Calculated properties

r2SCAN meta-GGA run on Ga3Al2SbN3As3 in P31m, (10-10) surface, 15.4 Å film finished: CBM depth below vacuum = 4.15 eV
HSE06 hybrid DFT run on Ag2Cu3 intermetallic in P4/mmm, (101) surface plane, 8.3 Å film (remark: doubtful) finished: density of states within about 0.2 eV of the Fermi energy = 0.268 states/eV per atom
HSE06 hybrid DFT run on AuBiO2 (gold bismuth oxide), thin (001)-oriented layer, about 12 Å thick (on the ordered crystal's own axes), with Y for the outermost Bi finished: VBM depth below vacuum = 4.91 eV
HSE06 hybrid DFT run on CaYAgS3 (calcium yttrium silver sulfide) in P21/m, (001) surface plane, 8.8 Å film finished: theoretical bandgap energy = 2.28 eV
r2SCAN+D3(BJ)-ATM run on YScCS (11-20) surface in R3m, 8.9 Å film finished: theoretical bandgap energy = 0.22 eV
GGA-PBEsol run on Rb2OsF6 (rubidium osmium fluoride) in Fm-3m finished: density of states within about 0.2 eV of the Fermi energy = 0.891 states/eV per atom, degree of spin polarisation around EF = -100 %, Voigt–Reuss–Hill shear modulus = 3.46 GPa, Hill-averaged Young's modulus = 9.70 GPa, elastic stiffness constant C11 = 18.36 GPa, elastic stiffness constant C12 = 15.40 GPa
r2SCAN meta-GGA run on Fe11Si5 (iron silicide) in Pm-3m, Ga_Fe defect (next to 8 Fe), 1 in 22 finished: substitution energy E_sub = 0.63 eV
r2SCAN meta-GGA run on Ba5Nb4O15 (barium niobium oxide) in P-3m1, Te_Nb defect (6-fold site), 1 in 4 finished: total magnetic moment per cell = 1 Bohr magnetons, largest atomic spin magnetic moment = 0.166 Bohr magnetons
DFT-LDA run on HfSiO4 in I41/amd, K substituting for Hf, 1 in 8 (remark: doubtful: it includes the strain energy of another functional's geometry) finished: substitution energy E_sub = 14.68 eV
LDA+SOC run on Sn3Ge8Si in Cm, Sn_i^{0} defect, 36-atom cell, from the pure elements (remark: doubtful: it includes the strain energy of another functional's geometry) finished: formation energy = 1.97 eV
PET-OMat-S (machine-learned potential) run on Pt8Ni intermetallic in I4/mmm finished: V/N = 15.1 A^3/atom
vdW-DF2 run on AgHg2AlSe4 (silver mercury aluminum selenide) in I-42m, In_Hg defect, 1 in 8 (remark: doubtful: it includes the strain energy of another functional's geometry) finished: substitution energy E_sub = -1.02 eV